DFT results

CaZn3Sb3 [P63/m] by r2SCAN+rVV10 => ⟨ε<sub>2</sub>^inter⟩ (800–2500 nm) 9.0
Na4PbF6 [Cmcm] by r2SCAN => n-type DOS effective mass 0.89 m_0, conduction-band effective DOS at room temperature 2.1e+19 cm^-3, gap to the next-higher conduction band 0.23 eV, hole effective mass m<sub>h</sub>* 19 m_0, density-of-states mass m<sub>d</sub>* for holes 19 m_0, effective valence band density of states (300 K) 2.1e+21 cm^-3
monoclinic Gd<sub>3</sub>Ni<sub>2</sub> [C2/m, monoclinic] by r2SCAN => width of the hyperbolic region 0.00 eV, ⟨ε<sub>2</sub>^inter⟩ (800–2500 nm) 36
triclinic C<sub>7</sub>H<sub>8</sub>Br<sub>2</sub> [P-1, triclinic] by r2SCAN+rVV10 => distance between the nearest carbon and hydrogen atoms 1.08 Å, shortest C–C bond length 1.39 Å, shortest Br–Br bond length 2.36 Å
rhombohedral K<sub>4</sub>BeBi<sub>2</sub> [R-3m, rhombohedral] by r2SCAN+rVV10 => volume 41.5 A^3/atom
tetragonal La<sub>2</sub>YPt<sub>2</sub> [P4/mbm, tetragonal] by r2SCAN => Fermi-level density of states g(E<sub>F</sub>) in the presence of SOC 0.96 per eV per atom, spin-orbit-corrected cohesive energy E<sub>coh</sub> 5.44 eV/atom
tetragonal MnPd<sub>5</sub>S [P4/mmm, tetragonal] by r2SCAN => elastic modulus c<sub>11</sub> 213 GPa, elastic modulus c<sub>12</sub> 141 GPa, elastic modulus c<sub>13</sub> 119 GPa, elastic modulus c<sub>33</sub> 226 GPa, elastic modulus c<sub>44</sub> 43.8 GPa, elastic modulus c<sub>66</sub> 79.0 GPa
monoclinic Ba<sub>3</sub>Pd<sub>4</sub>Zn<sub>2</sub> [C2/m, monoclinic] by r2SCAN => ε<sub>2</sub> at 0.5 eV excluding the intraband (Drude) term 37, ε<sub>2</sub> at 0.75 eV excluding the intraband (Drude) term 31, ε<sub>2</sub> at 1 eV excluding the intraband (Drude) term 23, ε<sub>2</sub> at 1.25 eV excluding the intraband (Drude) term 18, ε<sub>2</sub> at 1.5 eV excluding the intraband (Drude) term 15, ε<sub>2</sub> at 2 eV excluding the intraband (Drude) term 12
tetragonal K<sub>2</sub>NaPdF<sub>6</sub> [I4/mmm, tetragonal] by r2SCAN => V<sub>zz</sub> at the K nucleus 0.59 ×10²¹ V/m², K-site field-gradient asymmetry parameter 0.00, magnitude of e²qQ/h at the K site 0.854 MHz, highest pure quadrupole resonance frequency of potassium 0.427 MHz, V<sub>zz</sub> at the Na nucleus -0.61 ×10²¹ V/m², Na-site field-gradient asymmetry parameter 0.00
cubic GaVF<sub>3</sub> [Pm-3m, cubic] by r2SCAN+U => elastic modulus c<sub>11</sub> 169 GPa, elastic modulus c<sub>12</sub> 35.9 GPa, elastic modulus c<sub>44</sub> 9.6 GPa
tetragonal LaYMn<sub>2</sub>Si<sub>2</sub> [P4mm, tetragonal] by r2SCAN => occupation n_3d per Mn atom 5.6, occupied Mn 3d band centre relative to E<sub>F</sub> -3.36 eV, occupation n_3p per Si atom 3.3, occupied Si 3p band centre relative to E<sub>F</sub> -2.79 eV
orthorhombic Sc<sub>5</sub>TaIr<sub>6</sub> [Immm, orthorhombic] by r2SCAN => elastic modulus c<sub>11</sub> 288 GPa, elastic modulus c<sub>12</sub> 138 GPa, elastic modulus c<sub>13</sub> 135 GPa, elastic modulus c<sub>22</sub> 286 GPa, elastic modulus c<sub>23</sub> 147 GPa, elastic modulus c<sub>33</sub> 287 GPa
monoclinic C<sub>8</sub>H<sub>12</sub>N<sub>2</sub>O<sub>6</sub> [P2<sub>1</sub>, monoclinic] by r2SCAN+SOC => VB spin splitting 0.00 meV, conduction-band spin splitting 0.00 meV
monoclinic Tl<sub>2</sub>Tb<sub>2</sub>HfSe<sub>6</sub> [C2/m, monoclinic] by r2SCAN+rVV10 => distance between the nearest hafnium and selenium atoms 2.69 Å, distance between the nearest terbium and selenium atoms 2.85 Å, distance between the nearest thallium and selenium atoms 3.23 Å
rhombohedral LaNi<sub>2</sub>Cu [R3m, rhombohedral] by r2SCAN => ε<sub>2</sub> at 3 eV excluding the intraband (Drude) term 13, ε<sub>2</sub> at 5 eV excluding the intraband (Drude) term 5.4
monoclinic AgCu<sub>2</sub>SnF<sub>8</sub> [C2/m, monoclinic] by r2SCAN+U => V<sub>zz</sub> at the Sn nucleus 1.99 ×10²¹ V/m², Sn-site field-gradient asymmetry parameter 0.62
rhombohedral Sc<sub>2</sub>Cu<sub>3</sub>Ga [R-3m, rhombohedral] by r2SCAN => ρλ along the worst axis 12.1 ×10⁻¹⁶ Ω m²
tetragonal Sr<sub>5</sub>Sb<sub>3</sub>O [I4/mcm, tetragonal] by r2SCAN+rVV10 => elastic modulus c<sub>11</sub> 72.5 GPa, elastic modulus c<sub>12</sub> 14.3 GPa, elastic modulus c<sub>13</sub> 25.4 GPa, elastic modulus c<sub>33</sub> 65.4 GPa, elastic modulus c<sub>44</sub> 34.0 GPa, elastic modulus c<sub>66</sub> 27.3 GPa
TaV2Al4 [I4/mmm] by r2SCAN => CIE L* 77, colour parameter a* -3, CIELAB b* 4, CIE 1976 a,b chroma 5
monoclinic CsCdVBr<sub>6</sub> [C2, monoclinic] by r2SCAN+U+rVV10 => largest sphere-integrated spin magnetisation 1.85 Bohr magnetons
tetragonal Mg<sub>30</sub>MnNbO<sub>32</sub> [P4/mmm, tetragonal] by r2SCAN+U => spacing between the uppermost valence band and the next one of like spin 0.00 eV, energy spacing ΔE between the α- and β-spin valence-band tops 2.14 eV
half-Heusler HfRuSb by r2SCAN => volume 20.7 A^3/atom
monoclinic AuSbS<sub>3</sub> [P2<sub>1</sub>/c, monoclinic] by r2SCAN+rVV10 shifted to the HSE06 gap => static refractive index n(0) 3.01, clamped-ion dielectric permittivity ε(∞) 9.05, index of refraction n for 589 nm light 3.84, long-wavelength Δn 0.444, birefringence Δn at 589 nm 0.837, photon energy at which the direct absorption coefficient reaches 1 μm⁻¹ 1.80 eV
hexagonal Na<sub>3</sub>Ba<sub>3</sub>BiAs<sub>2</sub> [P-62m, hexagonal] by r2SCAN+rVV10 => energy spacing of the two uppermost valence bands 0.07 eV
monoclinic Na<sub>4</sub>CuPt<sub>3</sub>O<sub>8</sub> [C2/m, monoclinic] by HSE06 => theoretical band gap E<sub>g</sub> 2.67 eV
Cs3Au2Br7 [I4/mmm] by r2SCAN+rVV10 => bare conduction-electron plasma energy E<sub>p</sub> 2.73 eV, smallest principal Drude plasma energy ħω_p 0.18 eV, lowest plasmon energy 1.68 eV, optical transparency window width ΔE above the plasmon 0.76 eV, fraction of incident sunlight absorbed by an opaque specimen 62 %, visible transmittance T<sub>vis</sub> at a film thickness of 10 nm 88 %
tetragonal TaV<sub>2</sub>Co<sub>5</sub> [I4/mmm, tetragonal] by r2SCAN => ε′(633 nm) 9.0, absorptive part ε<sub>2</sub> of the complex permittivity for 633 nm light 29
Zr6ON5 [C2/m] by r2SCAN => zirconium 4d density of states at the Fermi energy per eV per zirconium atom 0.60, oxygen 2p density of states at the Fermi energy per eV per oxygen atom 0.094, nitrogen 2p density of states at the Fermi energy per eV per nitrogen atom 0.12
orthorhombic Co<sub>2</sub>NiPt<sub>6</sub> [Fmmm, orthorhombic] by r2SCAN => total magnetic moment per atom 0.81 μ_B/atom
ZrPdAu4 [C2/m] by r2SCAN => elastic modulus c<sub>44</sub> 31.4 GPa, elastic modulus c<sub>55</sub> 48.4 GPa, elastic modulus c<sub>66</sub> 51.4 GPa, elastic modulus c<sub>15</sub> 18.6 GPa, elastic modulus c<sub>25</sub> -12.4 GPa, elastic modulus c<sub>35</sub> 3.1 GPa
orthorhombic LaFe<sub>5</sub>Ga<sub>7</sub> [Imm2, orthorhombic] by r2SCAN => ρλ along the worst axis 22.9 ×10⁻¹⁶ Ω m², current spin polarization 50 %
tetragonal LaNi<sub>2</sub>RuB [P4/mmm, tetragonal] by r2SCAN => ω<sub>p</sub> 3.24 eV, rms band velocity at the Fermi level 4.63 ×10⁵ m/s, resistivity–mean free path product (ρλ) 25.0 ×10⁻¹⁶ Ω m², minimum unscreened plasma frequency 2.48 eV, maximum plasma energy ħω_p 4.38 eV, ρλ along the most favorable axis 13.7 ×10⁻¹⁶ Ω m²